I₆K₂RbSc in R3
functional: r²SCAN
formation energy per atom: -1.73 eV per atom

Al₃GaTi₂ in Cmmm
functional: PET-OMat-S (machine-learned potential)
formation energy per atom: -0.44 eV per atom

Ba₂CaCl₆ in P6̄2m
functional: HSE06
formation energy per atom: -2.64 eV per atom

Al₅As₂P₂Sb in Imm2
functional: revTPSS
remark: doubtful: it includes the strain energy of another functional's geometry
formation energy per atom: -0.40 eV per atom